DFT results

At the HSE06 on r2SCAN geometries level, an O atom (bonded to 2 In and 2 Zn; 3.88 Å from the defect) at interstitial H (charge +1; as a hydroxyl; nearest metals Ga at 2.4 Å, Zn at 2.4 Å, Zn at 2.6 Å, Ga at 3.2 Å and Zn at 3.4 Å) in amorphous mixed oxide of indium, gallium and zinc in the atomic proportions 1:3:6 (remark: such values missed their lab check; a learned potential made the glass) shows a ¹⁷O QCC (C_Q) of -2.59 MHz.

At the rev-vdW-DF2 level, an ordered monolayer of the thiol C11H24S (R-SH → RS* + ½ H2, R = undecyl) on clean Co(0001) (remark: not checked against measurements; a small difference, which magnifies errors) shows a differential reaction energy per molecule from 3.81 to 4.76 molecules/nm² (negative = favorable) of -2.6 eV and a differential reaction energy per molecule from 4.76 to 5.44 molecules/nm² (negative = favorable) of -2.7 eV.

At the HSE06 on r2SCAN+rVV10 geometries level, a Pbcn Hf₀.₅Zr₀.₅O₂ (101) slab in vacuum (5 cation layers) (indexed on a 4.9 × 5.7 × 5.2 Å cell, Hf and Zr in alternate planes, bare) (remark: not checked against measurements; it may have no barrier to the lower form; only metastable) shows a surface energy σ (mean of both faces) of 1.59 J/m², a ΔE_tot w.r.t. the bulk P21/c phase of 893.9 meV per cation and an absolute value of the vacuum-level discontinuity across the film of 0.39 eV.

According to DD-RSH-CAM, Pd on In's site in zinc-blende InP (F-43m) has a ZPL energy for electron capture by the 0 charge state of 0.89 eV, a Franck-Condon shift d_FC for capture of an electron by a center of charge 0 of 0.15 eV, a mean energy of the phonons coupled to electron capture by a center of charge 0 of 31 meV, a lower limit on the Huang–Rhys factor for electron capture by a center of charge 0 of 4.7, a classical electron capture barrier ΔE_b (initial charge 0) of 0.95 eV and an emission peak energy for radiative electron capture in charge state 0 of 0.74 eV.

According to r2SCAN, an O atom (bonded to 1 In and 2 Zn; 3.77 Å from the defect) at interstitial H (charge +1; as a hydroxyl; nearest metals Ga at 2.4 Å, Zn at 2.6 Å, In at 2.7 Å, Ga at 2.8 Å and In at 2.9 Å) in amorphous In-Ga-Zn oxide (In:Ga:Zn = 2:2:1) (remark: not checked against measurements; a learned potential made the glass; without the cell's charged background, about 0.2 eV higher per unit of positive charge; with the core hole its sign may differ) has an initial-state ΔBE(O 1s) vs. the O mean in the defect-free film of -0.52 eV and an initial-state O 1s core-level binding energy shift relative to the same atom in the defect-free structure of 0.11 eV.

According to B2GP-PLYP-D3(BJ)//ωB97X-D3(BJ), the gas-phase dissociation AlH2(OEt) → AlH2 + OEt (remark: not checked against measurements; a structure keeps a stray imaginary mode) has a 0 K bond dissociation energy of 4.96 eV.

At the r2SCAN molecular dynamics level, one impact of a neutral 5 eV Ar atom on graphite(0001) slab (incident at 45° from the normal, on a line that passes 1.90 Å from C at the top and 0.92 Å from C at the top, slab at 0 K, at the moment of the greatest force on the projectile) (remark: one trajectory, not a mean) shows a force F exerted on the projectile of 5.1 eV/Å, a nearest-neighbour projectile–C separation d_NN of 2.34 Å and a depth z of the projectile (z = 0 at the topmost host atom, z > 0 below) of -2.08 Å.

According to transition-state theory with Eckart tunneling on PBE0-D3(BJ)//ωB97X-D3(BJ), the gas-phase reaction Al(CH3)3 + Si(OCH3)(OSiH3)3 → Al(CH3O)(CH3)2 + Si(CH3)(OSiH3)3 (second reactant: a molecular model of a methoxy group; surface modeled: silica) (remark: not checked against measurements) has a log10 of the bimolecular rate constant in cm³/(molecule·s) at 100 °C (high-pressure limit) of -20.1, a log10 of the bimolecular rate constant in cm³/(molecule·s) at 200 °C (high-pressure limit) of -19.5, a log10 of the bimolecular rate constant in cm³/(molecule·s) at 300 °C (high-pressure limit) of -19.0 and a log10 of the bimolecular rate constant in cm³/(molecule·s) at 400 °C (high-pressure limit) of -18.6.

At the CCSD(T)//ωB97X-D3(BJ) level, dissociative electron ionisation of an isolated SiH₃(NC₄H₈) molecule giving neutral SiH₂(NC₄H₈), H⁺ and 2 outgoing electrons (ligand: pyrrolidino) (remark: not checked against measurements) shows a thermochemical threshold at 0 K of 17.39 eV.

According to r2SCAN+rVV10, a shorted FeCAP made of (111)-oriented Pca21 Hf₀.₅Zr₀.₅O₂ and Ru(0001) electrodes (6 cation planes thick, ordered alloy, hcp Ru strained to fit the film, abrupt single-domain model, polarization counted from cubic fluorite, with 1/2 O removed and 1/2 F added for each outermost cation at its top interface, polarized toward the top interface) (remark: not checked against measurements) has a top-interface CBO shift from the stoichiometric-interface value of -0.13 eV.

According to ωB97M(2)//PBE0-D3(BJ), the gas-phase reaction BCl2(OEt) → BHCl2 + MeCHO (remark: not checked against measurements) has a 298 K reaction enthalpy of 200.2 kJ/mol.

According to r2SCAN, an O vacancy near the interface of the (001) face of monoclinic HfO₂ on amorphous SiO₂ (0.6 Å into the amorphous SiO2 from interface 1, total charge 0, reaction: the O vacancy + H2 → 2 H on its cations) (remark: one path at one site in one model; not checked against measurements) has an initial-state energy relative to the isolated neutral site and gas-phase H₂ of 1.69 eV and an E_FS − E(site⁰) − E(H₂, gas) of 0.20 eV.

At the r2SCAN+rVV10 level, hydroxyl-terminated anatase-phase TiO₂(001) carrying 4.7 singly coordinated OH groups per nm², after 4.7 OH groups per nm² were each replaced by one F (1.28 nm² cell) (remark: from a provisional projection) shows a mean F-Ti ICOHP for added F bonded to 1 Ti of -6.43 eV and a ⟨ICOBI⟩(F–Ti), added F, CN_Ti = 1 of 0.95.

At the HSE06-D3(BJ)//r2SCAN+rVV10 level, the etch reaction HfF4(s) + 2 HNMe2(g) → HfF2(NMe2)2(g) + 2 HF(g) of bulk HfF4 (C2/c) (remark: only r2SCAN+rVV10 has a lab check's verdict) shows a ΔE_rxn per atom removed (overall reaction) of 4.52 eV.

At the HSE06 level, Ge on Si's site next to O on N's site in β-Si3N4 (P63/m) (charge 0, spin 1/2, on the N site with 3 Si at a mean 1.73 Å, about Cs symmetry, nucleus: Si with 4 N at 1.71 to 1.74 Å, 2.9 Å from the atom with the most spin, mean of 2 alike) (remark: this charge is never the stable one; the isotropic part lacks core polarization) shows a ²⁹Si principal hyperfine coupling constant (smallest in magnitude) of 3.77 MHz, a ²⁹Si hyperfine parameter A_2 (principal values ordered by magnitude) of 4.86 MHz and a largest-magnitude principal component of A(²⁹Si) of 5.29 MHz.

According to HSE06 on r2SCAN+rVV10 geometries, In-alloyed layered hexagonal AlN (buckling fixed at zero) with an overall In cation fraction of 8.33% and layer-by-layer dopant filling of contiguous basal planes (stress-free, Al44In4N48 cell) (remark: not checked against measurements) has a valence band top measured from that of the wurtzite phase, using anion alignment of 0.85 eV and a CBO with respect to the wurtzite phase (anion-aligned, positive if higher than in wurtzite) of 0.40 eV.

At the HSE06 level, interstitial C near the interface of SiO2 on the polar faces of 4H-SiC (0.7 Å into the 4H-SiC from interface 2, the C face, (000-1), of 4H-SiC against SiO2, bonded to 1 C + 3 Si at charge +2, bonded to 1 C + 1 H + 2 Si at charge -2) (remark: one site in one model) shows a net spin magnetic moment in charge state +2 of 0.00 μB, a minimum bond length at the C atom (C–C bond), charge state +2 of 1.379 Å and an intrinsic atomic orbital charge, C atom, q = +2 of -0.71 e.

At the HSE06-D3(BJ)//r2SCAN+rVV10 level, the reaction Mo(CO)6 → Mo(CO)5* + CO on AlN(0001), with NH2 on three in four of the top Al atoms and NH3 on the rest (1.00 nm² cell) (remark: not checked against measurements; the polar slab has an unscreened field) shows a reaction energy from the separated reactants to the adsorbed products of -0.01 eV, a reaction energy including product desorption, relative to the separated reactants of 0.19 eV and an E_des of the gaseous product of 0.21 eV.

At the HSE06-D3(BJ)//r2SCAN+rVV10 level, the reaction Ge2H6(g) → Ge2H5* + H* (dissociative adsorption) at two neighbouring rebonded atoms at a step's foot (bare Si and bare Si) on clean stepped Si(001)-2×1 with rebonded SB steps (4.73 nm² cell) (remark: not checked against measurements; other bonds change too; the steps were kept buckled, though a level form with spins is lower in some methods) shows an adsorption energy prior to reaction, negative for binding of -1.04 eV.

According to RPBE on rescaled r2SCAN geometries, a freestanding nanowire (growth direction [111], diameter 0.57 nm) of Ir (Fm3̄m, cubic) (12 atoms per repeat, 300 K, current along the wire) (remark: not checked against measurements; functionals differ widely on its moments; very sensitive to the Fermi level) has a conductance in the ballistic limit of 1.90 G₀, a ballistic conductance normalised to cross-sectional area of 0.563 ×10¹⁵ S/m², a conductance per unit cross section relative to bulk in the ballistic limit of 0.300, a conductivity relative to bulk at the same constant relaxation time of 0.0677 and a relative contribution of the majority spin channel to the total ballistic conductance of 41 %.

According to PBEsol on r2SCAN geometries, Ag migration by the vacancy mechanism in TiSi2 (Fddd) (on Ti's site, paired with a vacancy of Ti, axes a < b < c) (remark: the same calculation in r2SCAN missed its lab check; an upper bound) has a diffusion activation energy at constant vacancy concentration of 3.80 eV.

According to RPBE on rescaled r2SCAN geometries, a free-standing (100) nanofilm (thickness 3.04 nm) of Rh (Fm3̄m, cubic) (16 atomic layers) has a N(E_F) of 1.49 states/(eV atom).

At the LAK ΔSCF on r2SCAN geometries level, an O atom (neighbours Ga at 1.77 Å (which has 4 O), Ga at 1.80 Å (4 O); 2.2 Å from the defect) at an O vacancy (charge +2; the missing O was bonded to 1 In and 2 Ga; nearest metals Ga at 2.0 Å, In at 2.4 Å, Ga at 2.5 Å, Ga at 3.4 Å and Ga at 3.7 Å) in amorphous indium gallium oxide with an atomic In:Ga ratio of 1:5 (remark: not checked against measurements; a learned potential made the glass; the structure isn't a minimum in HSE06; includes a lasting rearrangement of the glass; without the cell's charged background, about 0.2 eV higher per unit of positive charge) shows an O 1s chemical shift in binding energy, referenced to the average of all O sites in the defect-free film of -0.62 eV.

At the ωB97X-D3(BJ) level, gaseous PMe2Ph (name: dimethyl(phenyl)phosphine) shows a smallest phosphorus–carbon internuclear separation (central atom to ligand) of 1.833 Å, a center-to-ligand d_max(P–C) of 1.842 Å, a narrowest C–P–C angle of 99 ° and a maximum C-P-C angle of 102 °.